Formula, Space group, Case, Functional, Remark, Result
Ga5As3Se3, "Pmm2, #25", "carbon incorporated on the arsenic sublattice, Wyckoff site 1c, atomic coordinates 0.5, 0, 0.25", r2SCAN+rVV10 with HSE06 band edges, -, acceptor level (0/-1) above E_v 0.08 eV; acceptor level (0/-1) below E_c 1.39 eV
NH4Y(C2O4)(SO4)·H2O, P21/c, "F on O's site, site 4e at 0.18 0.08 0.95, in equilibrium with the phases into which the crystal would decompose", r2SCAN+rVV10 with HSE06 band edges, -, "defect formation energy ΔH_D,q (q = +1, E_F = E_V) -1.11 eV; defect formation energy ΔH_D,q (q = -1, E_F = E_V) 6.48 eV"
scandium(III) sulfide, "C2/m, #12", "oxygen incorporated on the sulfur sublattice, 4i site at (0.26, 0, 0.76), under the growth conditions most favorable for the defect", r2SCAN with HSE06 band edges, -, formation energy with the Fermi level at midgap 0.79 eV
L10 NiPt, P4/mmm, dilute Sr solute, r2SCAN, it replaces Ni; with a chemical potential of -0.16 eV for the replaced atom, solution energy relative to the elemental solute 1.33 eV
CaFe2O4-type strontium yttrium oxide, -, "antisite strontium on the yttrium sublattice, Wyckoff site 4c, atomic coordinates 0.08, 0.25, 0.39", r2SCAN with HSE06 band edges, further charges may be stable, acceptor level (0/-1) above E_v 1.05 eV; acceptor level (0/-1) below E_c 4.26 eV
Cu2GaBS4, "I-4, #82", "hydrogen interstitial, in the growth limit that most favours this defect", r2SCAN with HSE06 band edges, -, "defect formation energy ΔH_D,q (q = +1, E_F = E_V) 0.94 eV; defect formation energy ΔH_D,q (q = 0, E_F = E_V) 2.34 eV; defect formation energy ΔH_D,q (q = -1, E_F = E_V) 3.27 eV"
AgInTeSe, "Cc, #9", fluorine incorporated on the tellurium sublattice, r2SCAN+rVV10 with HSE06 band edges, -, donor level (+1/0) above E_v 0.91 eV; donor level (+1/0) below E_c 0.01 eV
NbZn16, "Cmcm, #63", "neutral zinc-site vacancy, Wyckoff position 8g (0.16, 0.64, 0.25), Zn-rich limit", r2SCAN, -, ΔE_f without atomic relaxation 0.69 eV; net magnetic moment change Δμ 0.0 μB
MnPd5S(100) slab, "P4/mmm, #123", MnPd2 termination above Pd3S, r2SCAN, -, work function φ 4.49 eV
ScInS3, "Cmc2_1, #36", "nitrogen incorporated on the sulfur sublattice, Wyckoff 4a (0, 0.39, 0.68), at the chemical potential limit that most favors the defect", r2SCAN+rVV10 with HSE06 band edges, further charges may be stable, formation energy with the Fermi level at midgap 1.58 eV
CrNb4S8, "P6_3/mmc, #194", "neutral chromium-site vacancy, Cr-rich regime", r2SCAN, -, ΔE_f without atomic relaxation 2.65 eV; net magnetic moment change Δμ 3.4 μB
LaRh3Si2(010) slab, "Imma, #74", half a plane of LaRh termination above Si, r2SCAN, -, work function φ 2.80 eV
BaCuSeF, "P4/nmm, #129", -, r2SCAN, -, hull distance 0.0 meV per atom; cohesive energy E_c 4.59 eV atom⁻¹; density 6.07 g/cc
V2WO8, Cm, "Mo on V's site, site 2a at 0.38 0 0.21", HSE06, further charges may be stable, donor level (+1/0) above E_v 2.40 eV; donor level (+1/0) below E_c 0.26 eV
HfAu, P4/nmm, "(101) surface, ending in half a plane of Hf over Hf and, on the other side, ending in half a plane of Hf over Au", r2SCAN, -, average surface energy 2.07 J m-2; mean direction-averaged surface stress (tensile positive) 2.4 N/m
Cu2GaAlTe4, I-4, Si on Ga's site, r2SCAN+rVV10 with HSE06 band edges, -, unpaired-electron count n_unp at a net charge of +1 0.00; unpaired-electron count n_unp at a net charge of 0 1; unpaired-electron count n_unp at a net charge of -1 0.00